First-principles data

r²SCAN+SOC + Boltzmann transport with a constant mean free path predicts that cubic YRuGa3 intermetallic [Pm-3m, cubic] (relaxed using the r2SCAN functional) (remark: not checked against measurements) has a relative resistivity change in a transverse magnetic field (orbital effect, averaged over three axes, B times mean free path of 100 T nm) of 2.0 %, a relative resistivity change in a transverse magnetic field (orbital effect, averaged over three axes, B times mean free path of 1000 T nm) of 46 %, a longitudinal orbital magnetoresistance Δρ/ρ at Bℓ = 100 T nm, averaged over three axes of 0.67 % and a longitudinal orbital magnetoresistance Δρ/ρ at Bℓ = 1000 T nm, averaged over three axes of 11 %.

DFT-r2SCAN gives amorphous WSi2 with one W atom replaced by Rh (sample mean, one value per site) (remark: not checked against measurements; a learned potential made the glass; sites were chosen for an easy hop of the host's atom) an Eb(solute–V_W), neighbouring pair, positive for attraction of 0.41 eV, an energy barrier for hopping into an adjacent W vacancy of 1.74 eV and a ΔQ relative to W self-diffusion (ΔEm − Eb, vacancy mechanism, Eb > 0 for attraction) of -1.02 eV.